Computed values

DFT-r2SCAN gives CdGa2Se2S2(110) surface in C2, monoclinic (remark: may be polar) a surface energy of 0.49 J/m2. DFT-r2SCAN gives the (131) surface of MnPt5 in Cmmm a surface energy of 1.74 J/m2.